Calculated properties

gas-phase ion-pair formation e⁻ + InH3(NMe3) → InH2(NMe3)⁺ + H⁻ + e⁻ by CCSD(T)//ωB97X-D3(BJ) (remark: not checked against measurements) -> thermodynamic energy threshold E$_{thr}$ at 0 K 7.89 eV
nitrogen substituting for oxygen in amorphous indium gallium zinc oxide (In:Ga:Zn = 1:1:2), O site, host distances d(O–Zn) = 1.94, 2.00 Å, d(O–In) = 2.12 Å, d(O–Ga) = 2.14 Å, E$_{F}$ = E$_{CBM}$, μ = ½E(N$_{2}$) and ½E(O$_{2}$) by DFT (r2SCAN) (remark: a learned potential made the glass; not checked against measurements, and a related check on crystals missed; a single hole may be bound too weakly; one site in one model) -> formation energy of the defect in the 0 charge state 4.52 eV
Σ33 (225)[1-10] symmetric tilt grain boundary in fcc Au by PBEsol with spin–orbit coupling + Landauer transport (remark: the same calculation in r2SCAN missed its lab check; may include another fault beside the boundary; a lower structure may exist; may depend on the cell's size; the boundary changed form in its last relaxation) -> RA product 0.169 fΩ m², electron reflection coefficient R (mean) 12.9 %, Landauer G/A 0.7604 ×10¹⁵ S/m²
gaseous TiClI, name: chloroiodotitanium by CCSD(T)//ωB97X-D3(BJ) (remark: not checked against measurements; a ground state's spin is unsure) -> adiabatic electron affinity 1.34 eV
an SnS-type monolayer of SnTe, at -2% strain along the armchair axis with the other axis held, relaxed from a polar start by r2SCAN+rVV10 (remark: not checked against measurements) -> valence band maximum relative to the vacuum above (at 0.80 of the way from Γ to X) -4.110 eV, conduction band minimum relative to the vacuum above (at 0.83 of the way from Γ to X) -3.288 eV
bare Mo(110), ordered monolayer of the phosphonic acid C11H23O3P (R-PO(OH)2 → RPO3H* + ½ H2, R = undec-10-enyl), 3.58 molecules per nm², 1 per cell by optB88-vdW on rev-vdW-DF2 geometries (remark: not checked against measurements) -> SAM formation energy per molecule vs the unfunctionalized surface and gas-phase precursor (negative if exothermic) -3.94 eV
H interstitial near the amorphous HfO$_{2}$/amorphous InGaZnO$_{4}$ interface, on the a-InGaZnO$_{4}$ side, 1.9 Å from interface 1, bonds to O: 1 at charge +1, 1 at charge -1 by TASK (remark: one site in one model; the H stays a proton, with its electrons on the stack's own atoms; a charge may be bound only by the small cell; its depth differs with its charge; the same calculation in HSE06 missed its lab check) -> U_eff (q = 0) -0.57 eV
the aqueous cleavage of the Ga-O bond of Ga(OH)2(H2O)-OGa(OH)2(H2O) (a cluster model of Ga2O3) by HO2⁻ (keeping its O-O bond), 3 further explicit waters, etchant at 1 mol/L, a path on which the metal first binds the new group by ωB97M-V/SMD//B3LYP-D4 (remark: this method missed its lab check; the change with temperature is unreliable; the metal has fewer neighbors than in many solids, so may react far more easily than its film; the metal may hold too few waters; ωB97M-V's barriers on metals are below measured ones; forms with a further bridge, which can be much lower, were left out) -> largest free energy barrier at 80 °C measured from the reactants or any preceding minimum 42.6 kJ/mol, log₁₀(k$_{TST}$/s⁻¹) per bond (80 °C, [etchant] = 1 M) 6.6
otherwise hydrogen-covered Si$_{0.5}$Ge$_{0.5}$(001)-(2×1) surface, reaction SiHCl3(g) → SiHCl2* + Cl* (dissociative adsorption) at the two atoms of one dimer (bare Si and bare Si), 2.46 nm² simulation cell by transition-state theory on rev-vdW-DF2//r2SCAN+rVV10 (remark: r2SCAN+rVV10 missed its lab check on barriers; one random arrangement of the alloy) -> log10 of the gas-surface reaction rate in s⁻¹ per free site at a reactant gas pressure of 1 Torr and 400 °C 1.5, log10 of the gas-surface reaction rate in s⁻¹ per free site at a reactant gas pressure of 1 Torr and 600 °C 1.5, log10 of the gas-surface reaction rate in s⁻¹ per free site at a reactant gas pressure of 1 Torr and 800 °C 1.5, log10 of the gas-surface reaction rate in s⁻¹ per free site at a reactant gas pressure of 1 Torr and 1000 °C 1.6, log k (base 10, s⁻¹) referenced to the adsorbed state, T = 400 °C 9.8, log k (base 10, s⁻¹) referenced to the adsorbed state, T = 600 °C 10.2
HfO2 (space group P21/c), baddeleyite structure, axes a < b < c, β = 100°, in hydrostatic tension by DFT (r2SCAN) -> Hf-O bond length (most elongated bond) at an average linear strain of 3% 2.485 Å
Si-doped tetragonal HfO$_{2}$ (P42/nmc) with 6.25% of the cation sites substituted, epitaxial constraint: polar phase (111), biaxial strain +3%, orientation of lowest energy for this phase, 1 SQS, Hf$_{30}$Si$_{2}$O$_{64}$ by DFT (LDA) (remark: the same calculation in r2SCAN+rVV10 missed its lab check; the tetragonal cell is distorted, and is tetragonal only on average) -> energy relative to the monoclinic film -4.5 meV per formula unit
vapor-phase elimination of atomic Cl from SiH$_{2}$FCl to give SiH$_{2}$F by B2GP-PLYP-D3(BJ)//ωB97X-D3(BJ) (remark: not checked against measurements) -> bond dissociation energy at 0 K 4.82 eV
TiN/Al$_{0.67}$Sc$_{0.33}$N/TiN stack in short circuit ((0001)-oriented wurtzite film, Ti-terminated (111) electrodes), thickness = 6 cation planes, lower-concentration cation in ordered zigzag chains, misfit strain applied to the rock-salt TiN electrodes, abrupt interfaces and a single domain assumed by r2SCAN+rVV10 (remark: the same calculation in HSE06 missed its lab check; the electrode is strained by up to 5.6%; the film is so thin that its interfaces distort its middle) -> E$_{C}$ − E$_{F}$ at the interface that the polarisation points away from 0.40 eV, electron barrier height for polarization directed toward the interface 1.79 eV, p-type Schottky barrier with polarisation pointing away from the interface 2.85 eV, p-type SBH (polarization into the interface) 1.47 eV
amorphous indium gallium zinc oxide with an atomic ratio of In:Ga:Zn = 1:2:1, O atom (bonded to 3 In and 1 Ga; 3.81 Å from the defect) at interstitial H (charge +1; as a hydroxyl; nearest metals Zn at 2.5 Å, Zn at 2.5 Å, Zn at 2.5 Å, Ga at 3.2 Å and Ga at 3.2 Å) by HSE06 on r2SCAN geometries (remark: such values missed their lab check; a learned potential made the glass) -> C_Q (e²qQ/h) of ¹⁷O -3.08 MHz
amorphous Al2O3 with 7.2 OH per nm², Mo(CO)6 adsorbed on a full inhibitor layer of 1,2,4-triazole (bound by triazole + OH* → C2H2N3* + H2O; 2.7 per nm²), less one molecule per cell,, 1.11 nm² cell, gas at 10 Pa by transition-state theory on HSE06-D3(BJ)//r2SCAN+rVV10 (remark: not checked against measurements; one patch of a glass that a learned potential made; the slab has a lower form; with estimated vibrations) -> lg θ$_{eq}$ for molecular adsorption at 250 °C, with no reactions considered -6.9
an extra O atom in amorphous Ta50Si20N30, in one cell, at the most stable site, with nearby atoms Ta 2.04, Ta 2.13, Ta 2.22, Ta 2.43 Å away, without zero-point energy by PBEsol on rescaled r2SCAN geometries (remark: not checked against measurements; the glass itself settled at a site, which makes this unsure; a learned potential made the glass) -> energy of solution per solute atom at the most favorable site with respect to gas-phase triplet O$_{2}$ -3.16 eV